Computed values

RPBE-D3(0) on r2SCAN+rVV10 geometries run on single chlorine atom on a suspended single-layer 1H-MoS2 membrane with one sulfur atom missing from its upper side (remark: r2SCAN+rVV10 missed the one such barrier measured; bonds of the sheet break open; new bonds form within the sheet; the guest pulls one of the sheet's atoms from its place; the atom probably desorbs more easily than it passes; partly strain, at r2SCAN+rVV10's lattice constant) finished: barrier to pass through the sheet from where it lands, from above = 6.47 eV, translocation barrier from the lower-side landing site = 4.58 eV
rev-vdW-DF2 on r2SCAN+rVV10 geometries run on one Re adatom on unsupported monolayer graphene bearing a divacancy in the 555-777 configuration (remark: not checked against measurements) finished: through-plane migration barrier across the sheet from the landing site = 1.89 eV
r2SCAN+rVV10 run on one Y atom on free-standing monolayer 1H-MoS2 with Nb in place of one Mo (remark: not checked against measurements; assumes that the spin changes freely) finished: through-plane migration barrier across the sheet from the landing site = 5.75 eV
RPBE on r2SCAN+rVV10 geometries run on one Mg atom on free-standing monolayer 1H-WSe2 with two neighbouring empty Se columns (remark: not checked against measurements; a trap on the path costs more to leave; leaving the opening costs more) finished: through-plane migration barrier across the sheet from the landing site = 1.57 eV
rev-vdW-DF2 on r2SCAN+rVV10 geometries run on one In atom on free-standing monolayer 1H-MoS2 with O in place of both S atoms of one column (remark: not checked against measurements) finished: through-plane migration barrier across the sheet from the landing site = 6.76 eV
HSE06+rVV10 on r2SCAN+rVV10 geometries run on single Cr adatom on free-standing pristine monolayer 1H-MoS2 under 2% biaxial tensile strain (remark: not checked against measurements; assumes that the spin changes freely) finished: through-plane migration barrier across the sheet from the landing site = 2.70 eV
rev-vdW-DF2 on r2SCAN+rVV10 geometries run on Ga/1H-MoTe2 free-standing monolayer with one Te2 double vacancy, both Te atoms of a column removed (one Ga atom) (remark: not checked against measurements; a trap on the path costs more to leave; leaving the opening costs more) finished: through-plane migration barrier across the sheet from the landing site = 0.53 eV
HSE06+rVV10 on r2SCAN+rVV10 geometries run on one Nb atom on free-standing monolayer 1H-MoSe2 with a vacancy of one Mo and all its six Se neighbours (remark: not checked against measurements; the empty opening is metastable; leaving the opening costs more) finished: through-plane migration barrier across the sheet from the landing site = 0.75 eV
rev-vdW-DF2 on r2SCAN+rVV10 geometries run on Y single atom + V_S(top) + V_S(bottom), nearest pair, in free-standing 1T-PtS2 monolayer (remark: not checked against measurements; the empty opening is metastable; a trap on the path costs more to leave; leaving the opening costs more) finished: through-plane migration barrier across the sheet from the landing site = 1.35 eV
RPBE on r2SCAN+rVV10 geometries run on isolated Mn atom on suspended defect-free single-layer h-BN, strained 2% biaxially in tension (remark: not checked against measurements) finished: through-plane migration barrier across the sheet from the landing site = 5.87 eV
r2SCAN+rVV10 run on Cd adatom on free-standing 1L 1H-MoSe2 with one top-face Se atom exchanged for O (remark: not checked against measurements) finished: penetration barrier from above, relative to the landing site = 4.96 eV, Eb(bottom→top) through the sheet, referenced to the landing site = 4.68 eV
HSE06+rVV10 on r2SCAN+rVV10 geometries run on single Nb atom on freestanding graphene with an alternating N/O-substituted divacancy of 4 rim atoms (remark: not checked against measurements; a trap on the path costs more to leave; leaving the opening costs more) finished: through-plane migration barrier across the sheet from the landing site = 0.96 eV
rev-vdW-DF2 on r2SCAN+rVV10 geometries run on Sr adatom on free-standing 1L 1H-WS2 with one top-face S atom exchanged for O (remark: not checked against measurements; assumes that the spin changes freely) finished: penetration barrier from above, relative to the landing site = 8.58 eV, Eb(bottom→top) through the sheet, referenced to the landing site = 7.81 eV
rev-vdW-DF2 on r2SCAN+rVV10 geometries run on Sr adatom on a free-standing 1T-HfS2 monolayer containing a single top-layer S vacancy (remark: not checked against measurements; the path didn't fully converge; assumes that the spin changes freely) finished: penetration barrier from above, relative to the landing site = 3.11 eV, Eb(bottom→top) through the sheet, referenced to the landing site = 2.82 eV
r2SCAN+rVV10 run on one V atom on a free-standing 1H-MoTe2 sheet with an O impurity on one Te site of the upper surface (remark: not checked against measurements; a trap on the path costs more to leave; from below, a trap on the path costs more to leave) finished: penetration barrier from above, relative to the landing site = 1.53 eV, Eb(bottom→top) through the sheet, referenced to the landing site = 0.71 eV
RPBE on r2SCAN+rVV10 geometries run on single Re atom on Se-deficient freestanding monolayer 1H-WSe2, one Se atom removed from the top surface (remark: not checked against measurements; from below, a trap on the path costs more to leave; assumes that the spin changes freely; leaving the opening costs more) finished: penetration barrier from above, relative to the landing site = 2.48 eV, Eb(bottom→top) through the sheet, referenced to the landing site = 0.96 eV